Compound & Symmetry & System & Functional & Energy of formation [eV per atom] & experimental value \\
\hline
IrCuCs₂Br₆ & Fm-3m & - & r2SCAN+rVV10 & -1.02 & - \\
IrNb₂B₂ & P4/mnc & ISPIN = 1 & DFT-PBE & -0.68 & - \\
TaAuN₂ & R-3m & - & r2SCAN+rVV10 & -0.63 & - \\
FeLiF₄ & I4₁md & - & r2SCAN+rVV10 & -2.83 & - \\
Fe₃CeSi₂ & P6/mmm & - & DFT-r2SCAN & -0.35 & - \\
HgPb₂O₂I₂ & C2/m & - & DFT-r2SCAN & -0.89 & - \\
PtLi & Pm-3m & - & DFT-r2SCAN & -0.51 & - \\
PtCs₂O₂ & I4/mmm & - & r2SCAN+rVV10 & -1.20 & - \\
Ti₂PdO₆ & P-31m & - & r2SCAN+rVV10 & -2.23 & - \\
CuNiEu & Imma & - & DFT-r2SCAN & -0.12 & - \\
Bi2SnS5 & Pbam & - & DFT-r2SCAN & -0.38 & - \\
Al₃TlTe₅ & I2₁2₁2₁ & - & r2SCAN+rVV10 & -0.49 & - \\
InZrRu₂ & Fm-3m & - & DFT-PBE & -0.35 & - \\
MgB₂O₄ & C2 & - & r2SCAN0 & -2.75 & - \\
CdTlF₃ & Pm-3m & - & DFT-HSE06 & -2.11 & - \\
BeNa₂Cl₄ & P2₁/m & - & DFT-PBE & -1.68 & BeNa2Cl4 (phase not stated): formation enthalpy -1324.2 kJ/mol (298 K) \\
Zr₃Y₄O₁₂ & P1 & - & DFT-r2SCAN & -3.81 & - \\
PbCs₂F₆ & P-3m1 & - & DFT-r2SCAN & -2.66 & - \\
LaPt2Al & P63/mmc & - & DFT-r2SCAN & -1.20 & - \\
WLuLaO₆ & P2₁ & - & DFT-r2SCAN & -3.26 & - \\
Cs2GaSbF6 & C2/m & no spin & DFT-r2SCAN & -2.68 & - \\
SeI₂ & P4₂/mnm & - & optB86b-vdW & 0.11 & - \\
Cu₄SrSb₃ & P4/mmm & - & DFT-r2SCAN & -0.24 & - \\
LiNdGeO4 & Pbcn & - & DFT-HSE06 & -2.55 & - \\
AlGdEuO₄ & I4mm & - & DFT-PBE & -3.12 & - \\
CuMnF4 & P21 & - & r2SCAN+U & -2.39 & - \\
Al₂Pb₆Ge₆O₂₁ & P321 & - & r2SCAN+rVV10 & -1.90 & - \\
Ni₄MgLi₃O₈ & P-1 & - & DFT-r2SCAN & -1.67 & - \\
PtMn₃Li & P2₁2₁2₁ & - & DFT-r2SCAN & -0.30 & - \\
WMgBa₂O₆ & P-3m1 & - & r2SCAN+U & -2.79 & - \\
PdCs₂S₂ & Immm & - & r2SCAN+rVV10 & -1.09 & - \\
Bi₄Ni₃Gd₃ & I-43d & - & DFT-r2SCAN & -0.60 & - \\